Crystal	Space group	System	Method	Remark	net magnetic moment μ [Bohr magnetons per atom]
VOF	P4_12_12	-	HSE12	-	0.67
ScTiCo2	Fm-3m	(110) surface, 8.5 Å film	PBEsol	-	0.00
NiCdF4	-	(010) thin film, about 10 Å thick ({110} on the underlying tetragonal axes), with Br for the outermost F	LDA	-	0.31
Gd2AgZn	P4/mmm	(110) surface, 5.1 Å film	r2SCAN	-	4.09
Ag12Au4FeMn	P-1	-	HISS	-	0.46
CeSF	P4/nmm	-	r2SCAN	-	0.33
Co3Cu	-	(11-20) film, about 7 Å thick ({110} on the underlying cubic axes), with Pt for the outermost Cu	BEEF-vdW	-	1.30
VTaSnS6	Cm	ultrathin sheet, 2 layers	MS-B86bl	-	0.22
FeNaCs2H6	P-3m1	(11-20)-oriented surface, 9.2 Å film	HSE06	-	0.10
CuPt3	-	(110) thin film, about 10 Å thick ({100} on the underlying cubic axes), with Ti for the outermost Pt	r2SCAN	-	0.43
Rh5NiAl4	P4/mmm	(110) surface, 4.2 Å film	HSE06	-	0.25
NiPd	-	(11-20) thin film, about 8 Å thick, with Pt for the outermost Pd	PBEsol	-	0.58
NiPtCo2Fe2	P-3m1	(10-10)-oriented surface, 10.5 Å film	PBEsol	-	1.66
CrSnO4	I-4m2	(100) surface, 7.6 Å film	PBEsol	-	0.33
HoNaS2	R-3m	(10-10)-oriented surface, 4.5 Å film	r2SCAN	not the ground state; doubtful: the cell isn't fully relaxed	1.00
BaUTe4	C2/m	-	LDA	doubtful	0.33
Ru2Pd6Cr	Immm	-	r2SCAN	doubtful	0.18
VK2Cl3F	Immm	(0 1 0)-oriented surface, 7.3 Å film	r2SCAN	not the ground state	0.43
NiPd2Fe4Mn	P4/mmm	-	r2SCAN	-	2.08
WFe2Ni	I-4m2	(100) surface, 5.4 Å film	r2SCAN	-	1.20
CuRh5Fe4	P4/mmm	(1 0 1)-oriented surface, 8.8 Å film	PBEsol	-	1.77
NiK2F4	I4/mmm	(0 0 1)-oriented surface, 19.4 Å film	r2SCAN	not the ground state	0.29
Ni2PtCo2	-	(10-11) thin film, about 9 Å thick (on the ordered crystal's own axes), with Pd for the outermost Co	r2SCAN	-	0.98
FeNb5	Cmmm	-	r2SCAN	-	0.11
TiHg	-	(101) film, about 14 Å thick, with Cd for the outermost Hg	HSE06	-	0.68
Ce2In	P63/mmc	-	HSE03	-	0.99
Al3CoRu2	P4/mmm	(1 0 1)-oriented surface, 8.4 Å film	r²SCAN+SOC	-	0.23
Co2Pt	-	(110) film, about 7 Å thick ({100} on the underlying cubic axes)	BEEF-vdW	-	1.35
MgFe6Ge4	-	(0001) film, about 13 Å thick (on the ordered crystal's own axes), with Sn for the outermost Ge	HSE06	-	1.40
TiLaGe	P4/nmm	-	PBEsol	doubtful	0.04
CuCoLa2O6	R-3	(11-20)-oriented surface, 10.9 Å film	r2SCAN	doubtful	0.20
Ni3Nb	-	(0001) thin film, about 13 Å thick, with V for the outermost Nb	HSE06	-	0.10